DFT results

When AgThNSe (P4/nmm) is calculated with r2SCAN meta-GGA, the bulk modulus K is 82 GPa.
When Sc2SbBr2 (P-3m1) (wavelength: 555, thickness: 200) is calculated with PBEsol, for the best-conducting or the mean polarisation, the photon energy at which the imaginary part of the interband dielectric function reaches 1 (highest-conductivity polarization or polarization average) is 0.72 eV.
When TaSe2 (C2/m) is calculated with optB86b-vdW, the formation enthalpy is -0.8 eV/atom.
When a (2 1 0) slab of IrLaSb3 (Pbcm) is calculated with r2SCAN meta-GGA, the vacuum work function is 4.1 eV.